Computed values

We ran r2SCAN meta-GGA on Pb-doped Cu Σ5 (310)[001] symmetric tilt grain boundary (fcc) (X_Cu substitutional at the GB, distance to GB plane 2.1 Å, one X atom per 0.81 nm²) (remark: this method missed its lab check) and found that its segregation energy from a substitutional site in bulk Cu (negative if bound) is -0.54 eV.

When Pd at the coincidence interface of Cu(111) with Ta-terminated trigonal Ta2N(0001) (one solute atom per 0.72 nm², matched at 13:9 surface cells, rotated by 13.9°, Ta2N strained by -1.2% and -1.2%) is calculated with r2SCAN meta-GGA (remark: not checked against measurements; an idealized interface, with no sites tried inside the Ta2N), the segregation energy from a substitutional site in bulk Cu (negative if bound) (most stable site) is -0.08 eV.

We ran RPBE on Cl at the Cu(111)/Ru(0001) coincidence interface (areal solute density 1/0.72 nm⁻², commensurate 13:12 surface cells, θ = 16.1°, ε(Ru) = -2.7%, -2.7%) (remark: not checked against measurements; an idealized interface, with no sites tried inside the Ru) and found that its segregation energy from a substitutional site in bulk Cu (negative if bound) (most stable site) is -0.41 eV.

We ran r2SCAN meta-GGA on sulfur at the coincidence-lattice interface of copper (111) with the tantalum-terminated (0001) face of WC-type TaN (0.66 nm² of interface per solute atom, surface cell ratio 4:3, relative rotation 30°, residual TaN strain -0.6% / -0.6%) (remark: not checked against measurements; an idealized interface, with no sites tried inside the TaN) and found that its segregation energy from a substitutional site in bulk Cu (negative if bound) (most stable site) is -1.02 eV.

We ran r2SCAN meta-GGA on Al at the coincidence interface of Cu(111) with N-terminated TiN(111) (one solute atom per 0.66 nm², matched at 4:3 surface cells, rotated by 30°, TiN strained by -2.4% and -2.4%) (remark: not checked against measurements; an idealized interface, with no sites tried inside the TiN) and found that its segregation energy from a substitutional site in bulk Cu (negative if bound) (most stable site) is -0.50 eV.

When Ag at the coincidence interface of Cu(111) with Al-terminated wurtzite AlN(0001) (substituting for Cu 3.2 Å from the interface plane, one solute atom per 0.72 nm², matched at 13:9 surface cells, rotated by 13.9°, AlN strained by -2.2% and -2.2%) is calculated with r2SCAN meta-GGA (remark: not checked against measurements; an idealized interface, with no sites tried inside the AlN), the segregation energy from a substitutional site in bulk Cu (negative if bound) is -0.11 eV.

When Zr solute at the Cu(111)∥bcc-Ta(110) CSL interface (replacing copper 3.2 Å away from the interface, one solute atom every 0.78 nm², tantalum strained 3.1% and -2.7% to fit a 14:10 ratio of surface cells at 10.2° rotation) is calculated with r2SCAN meta-GGA (remark: not checked against measurements; an idealized interface, with no sites tried inside the Ta), the segregation energy from a substitutional site in bulk Cu (negative if bound) is -0.42 eV.

When S at the Cu(111)/β-Si₃N₄(0001) coincidence interface (solute on the most open Cu site, one per 0.50 nm², 9:1 cell match, 0° rotation, Si₃N₄ strain -0.3% and -0.3%) is calculated with r2SCAN meta-GGA (remark: not checked against measurements; an idealized interface, with no sites tried inside the Si3N4), the segregation energy from a substitutional site in bulk Cu (negative if bound) is -0.86 eV.